Calculations on BaGe$_{2}$Pd$_{3}$ [#191] with r2SCAN yield an average QTAIM charge of Ba of 1.30 e, an average QTAIM charge of Pd of -0.50 e and an average QTAIM charge of Ge of 0.10 e.

With r2SCAN, we obtain for Ca$_{2}$Cu$_{4}$Ga$_{3}$Ge [#115] an average QTAIM charge of Ca of 1.41 e, an average QTAIM charge of Cu of -0.46 e, an average QTAIM charge of Ga of -0.18 e and an average QTAIM charge of Ge of -0.43 e.